Calculated properties

crystal  space group  functional  result
TcO(SeO3)  C2/m, no. 12  HSE06  calculated smallest direct band-gap energy Eg,dir 2.15 eV
NaTl2VSe4  I-42m  r2SCAN+rVV10  net spin moment 0.00 Bohr magnetons per atom
La2MgPtO6  P21/c  HSE06  calculated smallest direct band-gap energy Eg,dir 3.96 eV
Na2OsCl6  P2_1/c, no. 14  r2SCAN  mass density 3.49 g/cc; E_hull (compound itself excluded from the hull) -18 meV/atom; cohesive energy of the solid 3.30 eV atom⁻¹